Computed values

Li5ReO6 (space group C2/m), Ni substituting for Li (site 1 of 3), 1 in 20; r²SCAN+rVV10; total spin moment per cell 1 μB; largest local spin magnetic moment μ_spin 1.618 μB
CsPbI3 (cesium lead triiodide) (space group Cmcm), neutral V_Pb, 30-atom cell; r²SCAN (remark: doubtful: the moment doesn't fit the electron count, so bands are partly filled on this k-mesh); total spin moment per cell 1.03 μB; largest local spin magnetic moment μ_spin 0.263 μB
cinnabar cadmium telluride, Nb_Cd, 1 in 12; rVV10 (remark: doubtful: the moment doesn't fit the electron count, so bands are partly filled on this k-mesh); total spin moment per cell 1.556 μB; largest local spin magnetic moment μ_spin 1.065 μB
NbVO4 (space group Pmma), neutral vanadium self-interstitial, 24-atom cell; HISS; total spin moment per cell 11 μB; largest local spin magnetic moment μ_spin 2.281 μB
ZrTl2Br6 (space group R-3), Nb_Zr, 1 in 4; GGA-PBEsol; total spin moment per cell 1 μB; largest local spin magnetic moment μ_spin 0.974 μB
Cu2Mg2Ca3P4 (space group P-3m1), neutral V_P (7-fold site), 33-atom cell; r²SCAN; total spin moment per cell 0.973 μB; largest local spin magnetic moment μ_spin 0.031 μB
V2Ta3Ti3C4 (space group P3m1), Hf_Ta (site 2 of 3), 1 in 12; r²SCAN+rVV10 (remark: doubtful); total spin moment per cell 14.8 μB
Mg2SiO4 (magnesium orthosilicate) (space group Cmc21), Sb_Si, 1 in 6; GGA-PBEsol; total spin moment per cell 0.996 μB; largest local spin magnetic moment μ_spin 0.154 μB
Bi4Se3O4 (space group Amm2), Sn substituting for Bi (site 1 of 3), 8.33% Sn; GGA-PBEsol (remark: doubtful); total spin moment per cell 0.300 μB; largest local spin magnetic moment μ_spin 0.031 μB
Cd5S3Te2 (space group Cm), P_S (site 2 of 3), 1 in 9; HISS (remark: doubtful: the k-mesh, or the interpolation on it, may be too coarse); total spin moment per cell 0.000 μB
GeSi3 (space group Pm), neutral V_Si (site 11 of 12), 32-atom cell; DFT-LDA (remark: doubtful); total spin moment per cell 0.257 μB; largest local spin magnetic moment μ_spin 0.021 μB
kesterite CZGS, P_Zn, 1 in 5; DFT-LDA; total spin moment per cell 1 μB; largest local spin magnetic moment μ_spin 0.466 μB